First-principles data

r2SCAN+rVV10 run on disordered RuO2 layer on Ru(0001), with 3.8 OH per nm² (a model of ruthenium's native oxide), MoCl5 adsorbed on a full inhibitor layer of 3-hexyne (bound by hexyne → C6H10*; 0.6 per nm²), supercell area of 1.57 nm² (remark: its electronic state is in doubt; one patch of a glass that a learned potential made) finished: shortest distance from the molecule's Cl to the surface's Ru = 2.30 angstrom, shortest distance from the molecule's Mo to the surface's O = 1.89 angstrom, z-position of the precursor Mo relative to the top heavy atom of the undisturbed layer = -1.3 angstrom, net QTAIM (Bader) charge of the adsorbed species = -0.32 e